Calculated properties

Task: estimate the DFT (r2SCAN) result for Bi3Ra4LiO12 (space group No. 229).
Answer: distance to the next valence band 0.00 eV

Task: estimate the DFT (r2SCAN) result for BaScB2O6 (space group No. 15).
Answer: volume 13.4 Å³ per atom

Q: What does DFT (r2SCAN) give for AgAuZnAl (space group F-43m)?
A: The mean Bader charge (Ag) is -0.49 e, the mean Bader charge (Au) is -1.56 e, the mean Bader charge (Zn) is 0.47 e and the mean Bader charge (Al) is 1.59 e.

Task: estimate the DFT (r2SCAN) result for Al6AuSr (space group No. 123).
Answer: calculated band gap with spin-orbit coupling 0.00 eV

Task: estimate the DFT (r2SCAN) result for Co2HfSi2 (space group No. 139).
Answer: mean Bader charge (Hf) 1.77 e, mean Bader charge (Co) -0.73 e and mean Bader charge (Si) -0.15 e

Q: What does DFT (r2SCAN) give for Al2AuPdSr (space group No. 129)?
A: The bulk modulus is 84 GPa.

Q: What does r2SCAN+U give for IrCoF6 (space group No. 148)?
A: The gap slope with pressure is -19.3 meV/GPa, the calculated gap slope with log volume is 0.69 eV, the calculated least direct gap slope with log volume is 0.40 eV, the log moment slope with log volume is 0.06 and the hydrostatic bulk modulus is 35.5 GPa.

Task: estimate the DFT (r2SCAN) result for Cu5Pd6Ti (space group No. 65).
Answer: permittivity at 633 nm (ε1) -7.8 and permittivity at 633 nm (ε2) 32

Task: estimate the DFT (r2SCAN) result for Ti3Au4Al2 (space group P-3m1).
Answer: mean Bader charge (Ti) 1.27 e, mean Bader charge (Au) -1.59 e and mean Bader charge (Al) 1.29 e

Q: What does DFT (r2SCAN) give for Na14Cd2O9 (space group P-3)?
A: The calculated band gap is 1.97 eV.

Q: What does DFT (r2SCAN) give for Eu2GeS4 (space group No. 4)?
A: The gap slope with pressure is -49.9 meV/GPa, the calculated gap slope with log volume is 1.86 eV, the calculated least direct gap slope with log volume is 1.86 eV, the log moment slope with log volume is 0.01 and the hydrostatic bulk modulus is 37.2 GPa.

Q: What does r2SCAN+U+rVV10 give for CoCl2·H2O (space group No. 33)?
A: The mean Bader charge (Co) is 1.32 e, the mean Bader charge (O) is -1.24 e, the mean Bader charge (H) is 0.63 e and the mean Bader charge (Cl) is -0.67 e.